{"formula": "copper dialuminide", "sg": "I4/mcm, No. 140", "case": "V_Al–Ar complex, Ar next to 11 Al and 4 Cu", "xc": "RPBE on rescaled r2SCAN geometries", "remark": "not checked against measurements; the small cell strains the interstitial, raising its energy", "binding energy of interstitial Ar to the vacancy (positive if they attract, without zero-point energy) [eV]": 2.39, "binding energy of interstitial Ar to the vacancy (positive if they attract, with zero-point energy from r2SCAN) [eV]": 2.38}